Calculated properties

binary-encounter-Bethe (BEB) theory on Hartree-Fock orbitals with an ωB97M-V threshold predicts that gaseous Sb(NMe2)2 (name: bis(dimethylamido)antimony) (remark: not checked against measurements) has an electron-impact ionization rate coefficient (Maxwellian electrons, kT = 2 eV) of 1.3e-15 m³/s, an electron-impact ionization rate coefficient (Maxwellian electrons, kT = 3 eV) of 6.8e-15 m³/s, an electron-impact ionization rate coefficient (Maxwellian electrons, kT = 5 eV) of 3.4e-14 m³/s and an electron-impact ionization rate coefficient (Maxwellian electrons, kT = 10 eV) of 1.5e-13 m³/s.